Formula & Case & Method & Remark & ΔrE for separately adsorbed species [eV] \\
\hline
reaction CHC* + O* → C2* + OH* on the Rh(100) surface & - & rev-vdW-DF2 & not checked against measurements & 0.81 \\
cleavage of CH2CCHC(CH2)O* into CH2CCHCCH2* and O* on Al/Cu-terminated η2-CuAl(001) (setting with b shortest and a longest) & - & r²SCAN+rVV10//rev-vdW-DF2 & not checked against measurements & 0.15 \\
the reaction Al(acac)(CH3)* → Al(CH3)* + acac* on Al-terminated Ni2Al3(10-11) & acac: acetylacetonate & RPBE//rev-vdW-DF2 & this method puts whole depositions too far uphill & 0.17 \\